Computed values

- rhombohedral YOF (011̄2)/rhombohedral BaNiF₆ (101̄0): r2SCAN+rVV10 with HSE06 band edges band offset VBM(YOF) − VBM(BaNiF₆) 2.63 eV, band offset CBM(YOF) − CBM(BaNiF₆) 5.31 eV
- bilayer with Sb₂Te₂Se on top of SnS: r2SCAN+rVV10 binding energy E_b 18.6 meV/Å^2, d_int 3.40 Å, interface dipole barrier 0.0605 eV
- Fm-3m NdSb(100) on Pnma GeSe(100): r2SCAN+rVV10 with HSE06 band edges (remark: this method failed a lab check: a barrier's change between two metals on one substrate; 4f levels left out) electron injection barrier 0.739 eV, hole injection barrier 0.593 eV
- Ia-3 Pr2O3(110) on Fd-3m Si(110): r2SCAN+rVV10 work of separation W_sep 2.09 J/m2, smallest cross-interface atomic separation 1.70 Å, potential step due to the interface dipole -3.37 eV